{"compound": "CsYSTe", "space_group": "R3m", "method": "r2SCAN", "remark": "without LO-TO splitting", "highest Γ-point phonon frequency [cm-1]": 234}